DFT results

With r²SCAN-L, we obtain for Ag2In2S3Se (C2) a calculated largest gap near E$_F$ of 0.576 eV and a calculated HOMO-LUMO energy gap ΔE$_{HL}$ of 0.576 eV.
With r²SCAN, we obtain for the (11-20) surface of MnPtGe (P-6m2) (6.4 Å film) a magnetization M of 1.40 μB per atom.